Computed values

ordered Sr0.5Ca0.5Te (P4/mmm) / DFT (LDA) / compression modulus: 41 GPa
NiRuAl (P3m1) / DFT-PBEsol / compression modulus: 213 GPa
BaGaSnH (P3m1) / PET-OMAD-S (machine-learned potential) / compression modulus: 40 GPa
WHfN2 (P-6m2) / PET-OMAD-S (machine-learned potential) / compression modulus: 291 GPa
RuRhAl2 (P4/mmm), 1 + 1 superlattice / DFT-PBEsol / compression modulus: 216 GPa
zinc blende Sn0.5Ge0.5, (001) in-plane biaxial strain of +0.8% / DFT-PBEsol / compression modulus: 51 GPa
RbKCl2 (P4/mmm) / PET-OMAD-S (machine-learned potential) / compression modulus: 17 GPa [experiment: K0.5Rb0.5Cl (alloy, rock salt, Fm-3m): bulk modulus = 16.9 GPa (300 K, adiabatic, from single-crystal constants, resonance)]
NaCl-type NaI / DFT-PBEsol / compression modulus: 18 GPa [experiment: bulk modulus = 15.1 GPa (NaCl structure, 298 K, adiabatic)]